According to HISS, Lu2Co3NiSi4 (Ibam) (Ibam order with 25% unlike pairs) (remark: doubtful: it includes the strain energy of another functional's geometry) has an energy relative to the C222 order of -19.45 meV/atom.